DFT results

1. amorphous Al2O3 between TaN(001) electrodes, O atom (bonded to 4 Al at 1.87 to 2.10 Å; 5.4 Å into the amorphous Al2O3 from the electrode's outer plane) in a stack: r²SCAN ΔSCF (remark: atoms' shifts narrowly missed their lab check; one small model of the interface; the stack has a lower, rebuilt form; the shift's zero is unsure by a few tenths of an eV) core-level O 1s binding-energy shift (relative to the mean line 3 to 5.5 Å from the metal in the amorphous Al2O3) -0.03 eV
2. amorphous oxide with a metal composition of In:Ga:Zn = 3:2:1, O atom (of a hydroxyl; neighbours Ga at 1.89 Å (which has 4 O), In at 2.22 Å (6 O); H at 0.970 Å; 0.97 Å from the defect) at an O vacancy holding two H (charge +2; as one H on metal and a hydroxyl; the missing O was bonded to 1 In, 1 Ga and 1 Zn; nearest metals Zn at 1.9 Å, Ga at 1.9 Å, In at 2.3 Å, Ga at 3.3 Å and In at 3.7 Å): r²SCAN ΔSCF (remark: a learned potential made the glass; without the cell's charged background, about 0.2 eV higher per unit of positive charge) core-level O 1s binding-energy shift (relative to its element's mean in the defect-free film) 1.92 eV